With transition-state theory on optB88-vdW//r²SCAN+rVV10, we obtain for the reaction Si(nPr)(OMe)3 → Si(nPr)(OMe)2* + OMe* (opening one of the surface's Si-Si bonds; Si(nPr)(OMe)3 = trimethoxy(propyl)silane) on Si(100)-(2×1), with one H on each dimer atom (1.18 nm² cell, gas at 10 Pa) (remark: r2SCAN+rVV10 missed its lab check on sticking probabilities; the product can fall back, so it assumes a further step that takes 1 s; with estimated vibrations) a log10(r_net / s⁻¹) per site at 150 °C, competing reactions neglected of -16.7, a log10(r_net / s⁻¹) per site at 250 °C, competing reactions neglected of -15.8, a log10(r_net / s⁻¹) per site at 350 °C, competing reactions neglected of -16.0 and a log10(r_net / s⁻¹) per site at 450 °C, competing reactions neglected of -16.2.

Calculations on gaseous Si(OtBu)2 (name: bis(tert-butoxo)silicon) with ωB97X-D3(BJ) yield a center-to-ligand d_min(Si–O) of 1.633 Å, a maximum centre-to-ligand Si–O distance of 1.658 Å and an angle O-Si-O of 103 deg.

Calculations on the gas-phase dissociative electron attachment e⁻ + TaCl3(OEt) → TaCl3 + OEt⁻ with PBE0-D3(BJ)//ωB97X-D3(BJ) (remark: not checked against measurements; a ground state's spin is unsure) yield an Eth (thermochemical, 0 K) of 2.99 eV.

With HSE06-D3(BJ)//r²SCAN+rVV10, we obtain for the reaction [C4H9O3P]H* + Ru(EtCp)2 → [C4H9O3P]Ru(EtCp)* + EtCpH (Ru(EtCp)2 = bis(ethylcyclopentadienyl)ruthenium) at a full inhibitor layer of butylphosphonic acid (bound by BuPO3H2 + OH* → PC4H10O3* + H2O; 1.4 per nm²) on amorphous WO3 with an OH density of 4.1 nm⁻², as a model of native W oxide (1.46 nm² of surface per supercell) (remark: not checked against measurements; its electronic state is in doubt; may be too low, as electrons probably enter the slab's coarsely sampled conduction band; one patch of a glass that a learned potential made) an apparent barrier (transition state vs. separated reactants) of 1.97 eV, a barrier height measured from the adsorbed state of 3.00 eV, an E(adsorbed products) − E(separated reactants) of 0.84 eV and an overall energy change of reaction from isolated reactants to isolated products of 1.88 eV.

Calculations on an O atom (bonded to 1 Ga and 2 Zn; 3.18 Å from the defect) at interstitial H (charge -1; as a hydroxyl; nearest metals Zn at 2.3 Å, Zn at 2.4 Å, In at 2.5 Å, Ga at 2.6 Å and Ga at 2.8 Å) in amorphous In-Ga-Zn-O (In:Ga:Zn = 1:1:2) with LAK on r²SCAN geometries (remark: such values missed their lab check; a learned potential made the glass; it may ionize in a larger cell; metals trap two of the electrons, and in HSE06 such forms are almost never as stable as charge +1; the sign means little, as η is near 1) yield a ¹⁷O quadrupolar coupling constant C_Q of 3.72 MHz.

With DFT-HSE06, we obtain for an O vacancy with added 2 F near the interface of SiO2 on Si(001) (model 2) (0.2 Å into the amorphous SiO2 from interface 1) (remark: one site in one model; not checked against measurements) an E(products) − E(reactants) for passivation by atom exchange with molecular F2, with εF at silicon midgap of -8.67 eV and a passivation reaction energy (negative if exothermic) from 2 HF, releasing H2 (Fermi level at mid-gap of Si) of -2.86 eV.

With PBEsol on rescaled r²SCAN geometries, we obtain for the bound O–vacancy pair, with the vacancy on the Al site, in Ni2Al3 (space group P-3m1, no. 164) (lowest-energy Al site, O coordinated by 3 Al, one Ni atom moved from its own sublattice to the Al sublattice) (remark: not checked against measurements; includes the vacancy's move to another kind of site) an interstitial O–vacancy binding energy without zero-point correction (positive = attractive) of 0.83 eV and an O–vacancy binding energy (relative to interstitial O, positive for attraction, with r2SCAN ZPE correction) of 0.83 eV.

With r²SCAN+rVV10, we obtain for an N atom (bonded to 3 C, and to Ru of the surface; one of 2 alike) of intact adsorbed 1,3-dimethylimidazol-2-ylidene on Ru(0001) slab with an ordered (2×2) overlayer of O adatoms in threefold hcp positions (¼ monolayer) (θ = 0.99 nm⁻²) (remark: a bond of the surface opens) a distance from N to its nearest bonded C neighbour of 1.43 Å, a largest bond length d(N–C) of 1.47 Å, a N(adsorbate)-Ru(surface) bond distance of 2.15 Å and a height above the topmost non-hydrogen atom of the adsorbate-free surface of 0.9 Å.

Calculations on the reaction CH3C(O)O* → CH2C(O)O* + H* on Ir(111) with rev-vdW-DF2 (remark: not checked against measurements) yield a ΔE_rxn (species adsorbed separately) of 0.40 eV.

With HSE06//r²SCAN+rVV10, we obtain for the removal of one surface atom as InF3(g) on initially bare InP(110), after adsorbing 2.0 HF per nm² (1.47 nm² cell) (remark: not checked against measurements; a rebuilt layer, which a real surface needn't reach; an upper bound) a ΔE_removal at the most favorable site found, with any ligands drawn from the surface of 3.74 eV.

Calculations on the reaction O-H* + SiMe3(NMe2) → O-SiMe2(NMe2)* + CH4 (first ligand exchange) on α-cristobalite SiO2(101) terminated by 4.9 non-geminal single silanol groups per nm² (slab model with a 1.63 nm² lateral cell) with RPBE//r²SCAN+rVV10 (remark: r2SCAN+rVV10 missed its lab check on barriers; a higher saddle may lie on the way) yield a ΔE‡ (from the adsorbed state) of 1.99 eV, an apparent activation energy (TS relative to the separated reactants) of 2.00 eV and a reverse barrier from the adsorbed products of 2.90 eV.

Calculations on a single oxygen vacancy with 2 extra H near the amorphous SiO2/amorphous InGaZnO4 heterointerface (model 2) (a-InGaZnO4 side of interface 1, d = 3.2 Å) with TASK (remark: one site in one model; a metastable level in HSE06; the passivant doesn't stay bonded at the defect; includes a wider rearrangement of the stack; an unsure charge correction; the same calculation in HSE06 missed its lab check) yield a (+3/+2) charge transition level above the VBM of amorphous InGaZnO4 of 1.02 eV.

With PBEsol on HSE06 geometries, we obtain for Al on Hf's site next to interstitial F in monoclinic HfO2 (space group P21/c) (charge -1, spin 1/2, about C1 symmetry, nucleus: O with 3 Hf at 2.06 to 2.13 Å, 2.49 Å from the atom with the most spin) (remark: this charge is never the stable one; the sign means little, as η is near 1) a nuclear quadrupole coupling constant of ¹⁷O of -0.78 MHz.

With ωB97M-V//ωB97X-D3(BJ), we obtain for the gas-phase dissociation WH2Cl3⁻ → WHCl3⁻ + H (remark: not checked against measurements) a ΔE of dissociation at 0 K of 2.57 eV.

With RPBE, we obtain for a near-interface C dangling bond backed by three Si, Al2O3 on 4H-SiC(0001) (1.0 Å into the 4H-SiC from interface 2, the C face, (000-1), of 4H-SiC against Al2O3, total charge 0, reaction: among the atoms of C• + H2, a step that breaks C-H and Al-H and forms C-H, Al-H and Al-H) (remark: one path at one site in one model; an end point may not be fully relaxed; the path dips below its start; the same calculation in HSE06 missed its lab check) a formation energy of the initial state from the neutral dangling bond and gas-phase H2 of 1.67 eV.

Calculations on a Ga atom (bonded to 5 O; 3.87 Å from the defect) at an O vacancy holding one H (charge -1; as H on metal; the missing O was bonded to 3 In and 1 Ga; nearest metals In at 1.6 Å, In at 1.7 Å, In at 2.5 Å, In at 3.3 Å and In at 3.4 Å) in amorphous In-Ga-Zn-O (In:Ga:Zn = 4:1:1) with DFT-r2SCAN (remark: such values missed their lab check; a learned potential made the glass; it may ionize in a larger cell; metals trap two of the electrons, and in HSE06 such forms are almost never as stable as charge +1) yield a ⁷¹Ga quadrupole coupling constant (C_Q) of 14.5 MHz and a ηQ of 0.51.